DFT results

crystal & space group & system & theory & density of states within about 0.4 eV of the Fermi energy [states/eV per atom] \\
\hline
Cu$_{2}$NiSc$_{3}$ & No. 65 & - & EV93 & 0.733 \\
Pd$_{4}$LaSr$_{3}$ & No. 123 & - & GGA-PBEsol & 0.376 \\
Ir$_{2}$Ti$_{2}$La & No. 139 & neutral Ir vacancy, 25-atom supercell & BEEF-vdW & 1.010 \\
SnZnSr & No. 194 & - & r²SCAN & 0.251 \\